- 3C-SiC [F-43m], Mo on Si's site, net spin 1 μB at charge +1 and 2 μB at charge 0: DFT (r2SCAN) (remark: such energies were too low in their lab check) vertical emission energy for radiative capture of an electron by the defect in charge state +1 0.49 eV, vertical photoionisation energy for electron release from charge state 0 1.09 eV, vertical photoluminescence energy for hole capture at charge 0 0.63 eV, vertical valence-band-to-defect transition energy, initial charge +1 1.23 eV
- monoclinic hafnium oxide [P21/c, no. 14], substitutional tungsten impurity at the hafnium site complexed with the hydrogen interstitial, spin magnetic moments of 0 and 1 μB in charge states +3 and +2, respectively: hybrid DFT (HSE06) (remark: the pair isn't bound at some charges; such energies were too low in their lab check) vertical emission energy for radiative capture of an electron by the defect in charge state +3 2.16 eV, vertical photoionisation energy for electron release from charge state +2 4.00 eV
- diamond cubic silicon, substitutional antimony impurity complexed with a substitutional zinc impurity, spin magnetic moments of 1 and 0 μB in charge states 0 and -1, respectively: DD-r2SCAN (remark: such values missed their lab check) vertical emission energy for radiative capture of an electron by the defect in charge state 0 0.73 eV, vertical photoionisation energy for electron release from charge state -1 0.92 eV, vertical photoluminescence energy for hole capture at charge -1 0.23 eV, vertical valence-band-to-defect transition energy, initial charge 0 0.42 eV
- monoclinic zirconia, substitutional copper impurity at the zirconium site, spin magnetic moments of 0 and 1 μB in charge states -1 and -2, respectively: DD-r2SCAN (remark: the spin is unsure; the host also self-traps holes; such values missed their lab check) vertical photoluminescence energy for hole capture at charge -2 0.54 eV, vertical valence-band-to-defect transition energy, initial charge -1 2.86 eV
- diamond (carbon), substitutional arsenic impurity complexed with the hydrogen interstitial, M_tot = 1 μ_B at q = +1, M_tot = 0 μ_B at q = 0, metastable state at q = +1: DD-r2SCAN (remark: the pair isn't bound at some charges; such values missed their lab check) vertical emission energy for radiative capture of an electron by the defect in charge state +1 2.89 eV, vertical photoionisation energy for electron release from charge state 0 3.86 eV, vertical photoluminescence energy for hole capture at charge 0 1.72 eV, vertical valence-band-to-defect transition energy, initial charge +1 2.70 eV
- monoclinic IGZO [P2/m, no. 10], substitutional silicon impurity at the gallium site complexed with a vacant indium site, cations ordered, In site with 6 O at a mean 2.19 Å, net moment 1 μB at charge +1 and 2 μB at charge 0, taken in its metastable configuration at charge +1 and at charge 0: HISS (remark: the same atoms are lower as another defect; may be a broken-symmetry spin state; one charge is never the lowest (negative U); such values missed their lab check) vertical emission energy for radiative capture of an electron by the defect in charge state +1 2.43 eV, vertical valence-band-to-defect transition energy, initial charge +1 1.61 eV
- wurtzite aluminum nitride, substitutional gallium impurity at the aluminum site complexed with a vacant nitrogen site, spin magnetic moments of 1 and 0 μB in charge states +2 and +1, respectively: DFT (r2SCAN) (remark: such energies were too low in their lab check) vertical emission energy for radiative capture of an electron by the defect in charge state +2 3.44 eV, vertical valence-band-to-defect transition energy, initial charge +2 1.46 eV
- anatase titanium dioxide, substitutional vanadium impurity at the titanium site, spin magnetic moments of 1 and 2 μB in charge states 0 and -1, respectively: DD-r2SCAN (remark: the host also self-traps holes; such values missed their lab check) vertical photoluminescence energy for hole capture at charge -1 2.07 eV